Computed values

Ca3Ga2Si4 (P-62m) | DFT-r2SCAN | formation enthalpy: -0.47 eV/atom